RPA+ on HSE06's orbitals predicts that interstitial As diffusion in monoclinic hafnia (singly negative) (remark: this method missed its lab check) has a diffusion barrier in the (1 0 0) plane of 1.92 eV. r2SCAN meta-GGA predicts that the (010) surface of MgP2O6 [C2/c] (ending in 2 O over Mg, from the bulk band edges) has a CBM depth below vacuum of 3.3 eV. r2SCAN meta-GGA predicts that a (0 0 1) slab of Zn2GeAs3 [Cc] (top layer a half-occupied layer of As, then Zn2Ge) has a vacuum work function of 4.7 eV. HSE06 hybrid DFT predicts that the (001) surface of Sr3Al4O9 [P-1] (ending in Al over 3 O, from the bulk band edges) has a CBM depth below vacuum of 1.2 eV. r2SCAN meta-GGA gives a (1 2 1) slab of olivine-type Mg2SiSe4 (top layer Se, then 2 Se) an energy of occupied surface states above the valence band maximum of 0.27 eV, a depth of empty surface states below the conduction band minimum of 0.13 eV and an isotropic surface stress f (tensile positive) of 0.6 N/m. HSE06 hybrid DFT predicts that a Mg–Sn defect pair (Mg_Si–Sn_Si) in low quartz (silicon dioxide) (remark: the host may rearrange around Mg_Si–Sn_Si(+2); the host may rearrange around Mg_Si(+1); a lower state of Mg_Si(+1) may be missing) has an E_bind (Mg_Si¹⁺ + Sn_Si⁰ + h⁺ -> (Mg_Si–Sn_Si)²⁺, positive if bound) of 0.71 eV. r2SCAN meta-GGA predicts that an Al–Al defect pair (Al_Hf–Al_Hf) in ordered Hf0.5Zr0.5O2 [Pc] (ordered alloy phase) (remark: the host may rearrange around Al_Hf–Al_Hf(0)) has a metastable E(0/1−) - E_VBM of 1.02 eV. r²SCAN+rVV10 gives a (0 0 1) slab of Ba2P7Cl [P21/m] (top layer P, then P and Ba) an isotropic surface stress f (tensile positive) of 0.3 N/m.